DFT results

formula	space group	theory	color coordinate L*	CIE 1976 a* coordinate	color parameter b*	chroma in the CIE L*a*b* colour space
BaRhSn5	P4/mmm	DFT-r2SCAN	83	-1	1	2
Mg₂GaAl	P2₁/m, #11	DFT-r2SCAN	87	-2	-4	5
Ta₅Ga₁₃	Cmmm, #65	DFT-r2SCAN	76	1	-2	3
MgPd2Zn3	C2/c	DFT-r2SCAN	82	5	11	12
ScMg5In2	Amm2	DFT-r2SCAN	85	4	1	4
CoSn₄	P3₁21, #152	DFT-r2SCAN	85	0.00	-1	1
Y2SnSe	R-3m	r2SCAN+rVV10	69	0.00	3	3
Sc₆C₂PSe₃	C2/m, #12	DFT-r2SCAN	69	-2	4	5
Ta₃Ni₂Si	Fd3̄m, #227	DFT-r2SCAN	78	2	2	3
ZrSnSb	P4/nmm, #129	DFT-r2SCAN	75	0.00	-3	3
Sc₇Co₂S₂	Imm2, #44	DFT-r2SCAN	74	0.00	2	2
VW₃Mo₈	Immm, #71	DFT-r2SCAN	80	2	-1	2
Hf₂TaSi₂	P4/mbm, #127	DFT-r2SCAN	74	1	3	3
Y5Sc3S8	R-3m	DFT-r2SCAN	88	-3	36	36
FeRh3Zn2	P4/mmm	DFT-r2SCAN	80	1	-2	2
Hf₂NbVGe₂	Immm, #71	DFT-r2SCAN	78	0.00	4	4
ScCuAs₂	P4/nmm, #129	DFT-r2SCAN	76	3	0.00	3
LaNi₂Pt	R3̄m, #166	DFT-r2SCAN	76	3	2	3
Mg4Ag2Zn	R-3m	DFT-r2SCAN	92	-3	-1	4
Y₂AuIn	Amm2, #38	DFT-r2SCAN	78	-2	16	16
Hf₄InSnC₂	P6̄m2, #187	DFT-r2SCAN	75	2	1	2
Sr₆CaMg₅	Cmmm, #65	DFT-r2SCAN	79	0.00	0.00	0.00
Sr2Rh2Ga	C2/c	DFT-r2SCAN	77	-2	3	4
Sc8Ge3SeS4	R-3m	DFT-r2SCAN	70	-2	5	6